{"compound": "Al(EtCp) adsorbed on Al/Ru-terminated RuAl(110)", "method": "rev-vdW-DF2", "minimum bond length from adsorbed-species aluminum to surface ruthenium [Å]": 2.48, "shortest Al(adsorbate)–Al(surface) bond length [Å]": 2.83, "longest carbon-carbon bond length in the adsorbate [Å]": 1.52, "r_max(Al–C), adsorbate-internal bonds [Å]": 2.34}